In-Ga-Zn oxide (amorphous, 2:1:1 metal atomic ratio), Zn atom (bonded to 4 O at 1.89 to 2.00 Å), defect-free, quenched sample 8 by r²SCAN (remark: such values missed their lab check; a learned potential made the glass) -> quadrupole coupling C_Q of ⁶⁷Zn -16.1 MHz, field-gradient asymmetry η 0.56
zincblende Ge0.5Si0.5, Ir_Ge defect, ordered model, neutral, 1 unpaired electron, 1e20 defects/cm³ by PBEsol (partly with r²SCAN force constants) + T-matrix and Boltzmann transport (remark: the same calculation in r2SCAN missed its lab check; leaves out scattering by the defect's spin or reorientation; from a small supercell, whose images affect the defect strongly; the real, disordered material conducts heat much less well) -> lattice thermal conductivity at 300 K (free paths limited by boundaries to 20 nm) 6.66 W/(m K), lattice thermal conductivity at 300 K (free paths limited by boundaries to 100 nm) 12.2 W/(m K), lattice thermal conductivity at 300 K (free paths limited by boundaries to 1000 nm) 18.4 W/(m K)
the reaction SiH3Cl* → SiH2Cl* + H* on Si-terminated NbSi2(10-12) precovered with 7.8 CH3 per nm², 1.53 nm² cell by optB88-vdW//rev-vdW-DF2 (remark: the same calculation in rev-vdW-DF2 missed its lab check on clean surfaces' barriers; the surface itself rearranges; the layer rearranges into a higher form than its reference, and a lower one may exist; may include a further rebuilding of the surface; any barrier to entering the layer is left out) -> energy of the transition state relative to the gas-phase reactant -0.10 eV
the reaction CH3CHCH2* → CH2CHCH2* + H* on Al/Rh-terminated RhAl(110) precovered with 5.9 Al(CH3) per nm², 1.01 nm² cell by harmonic transition-state theory on RPBE//rev-vdW-DF2 (remark: the layer rearranges into a higher form than its reference, and a lower one may exist) -> log10 of the forward rate constant in s⁻¹ (200 °C) -27.7, log10 of the forward rate constant in s⁻¹ (300 °C) -21.0, log10 of the forward rate constant in s⁻¹ (400 °C) -16.3, log10 of the reaction probability per collision from the gas (300 °C, if the layer doesn't block it) -37.4
H/4H-SiC(0001) at a coverage of one H on every surface Si site, etch step (*C)3Si• + XeF2(g) → (*C)3SiF + XeF(g) (the dangling bond taking F from XeF2), 0.98 nm² cell by rev-vdW-DF2//r²SCAN+rVV10 (remark: not checked against measurements; on the hexagonally stacked one of this polytype's two terraces) -> reaction energy (from the separated reactants to the separated products) -3.73 eV, reaction energy (from the separated reactants to the adsorbed products, before desorption) -3.86 eV, desorption energy of the gaseous product 0.13 eV
hydroxylated HfO2(-111) of the monoclinic phase, with 2.3 terminal and 2.3 bridging OH groups per nm², reaction O-H* + O-ZrCl3* → (O)2ZrCl2* + HCl (later ligand exchange; following O-H* + ZrCl4 → O-ZrCl3* + HCl; the grafted Zr is bonded to two O and one OH of the surface), 1.31 nm² cell by r²SCAN+rVV10 -> H-Cl distance at the transition state (a bond that the reaction forms) 1.34 Å, O-H distance at the transition state (a bond that the reaction breaks) 1.78 Å, Hf-Cl distance at the transition state (a bond that the reaction breaks) 3.02 Å, Zr-Cl distance at the transition state (a bond that the reaction breaks) 2.98 Å, lower bound on the transition state's imaginary frequency 235 cm-1
ordered AlSb0.75As0.25 (#215), Pb_Al defect, an ordered alloy by DD-RSH-CAM (remark: spin-orbit coupling matters here, and is left out; this method missed its lab check) -> transition level above valence band (+1/0) 1.06 eV, transition level below conduction band (+1/0) 0.41 eV, transition level above valence band (0/-1) 1.34 eV, transition level below conduction band (0/-1) 0.13 eV
initially clean buckled-dimer Si(100)-p(2×2) with 13.5 F atoms added per nm², one impact of a neutral 15 eV Ar atom, incident along the normal, aimed at a point 0.1 Å from the highest Si atom, on a line that passes 1.30 Å from F 0.8 Å above the top and 1.50 Å from F 0.6 Å above the top, slab at 0 K, depths below the host's highest atom, negative above it by r²SCAN molecular dynamics (remark: the total energy wasn't well conserved; one trajectory, not a mean) -> gain in potential energy (at 75.4 fs) 8.56 eV, gain in potential energy (at 96.4 fs) 8.18 eV, gain in potential energy (at 117.4 fs) 8.12 eV, gain in potential energy (at 158.2 fs) 8.20 eV, gain in potential energy (at 280.3 fs) 6.07 eV
bare Co(0001), ordered monolayer of the phosphonic acid C6H6F9O3P (R-PO(OH)2 → RPO3H* + ½ H2, R = 1H,1H,2H,2H-perfluorohexyl), 3.81 molecules per nm², 2 per cell by optB88-vdW on rev-vdW-DF2 geometries (remark: this kind of calculation missed its lab check; such changes were mostly too negative; noisy by about 0.05 eV) -> change in work function on coating -0.26 eV
amorphous indium-gallium oxide (1:2 In:Ga), O atom (bonded to 2 In and 1 Ga; 2.49 Å from the defect) at an O vacancy (charge +2; the missing O was bonded to 3 In and 1 Ga; nearest metals Ga at 2.3 Å, In at 2.3 Å, In at 2.4 Å, In at 2.7 Å and Ga at 2.9 Å) by r²SCAN (remark: not checked against measurements; a learned potential made the glass; without the cell's charged background, about 0.2 eV higher per unit of positive charge; with the core hole its sign may differ) -> initial-state O 1s binding-energy shift (relative to its element's mean in the defect-free film) -0.16 eV, initial-state O 1s binding-energy shift (relative to the same atom without the defect) 0.26 eV
interstitial O beneath the Al-terminated (110) surface of γ-TiAl, indices of the four-atom cell, the most weakly bound atom of an adsorbed layer of 10.2 O atoms/nm² (7 per cell), with the others left on the surface, most stable site 2.15 to 5 Å deep by rev-vdW-DF2 -> height of O above the clean surface's top atoms -2.83 Å, distance from O to the nearest Al 1.88 Å, distance from O to the nearest Ti 2.03 Å, distance from O to the nearest other O of the layer 3.01 Å, Bader charge of O -1.57 e
isolated Al atom adsorbed at the B-type ledge of Zn(0001) (triangular microfacet geometry) by GGA-PBEsol (remark: the same calculation in r2SCAN+rVV10 missed its lab check on barriers; the adatom is metastable, as it's lower once it enters or rearranges the surface; probably depends on the cell's size) -> hopping barrier on the upper terrace 0.005 eV, Ehrlich-Schwoebel barrier by a hop (descent saddle less terrace saddle) 0.240 eV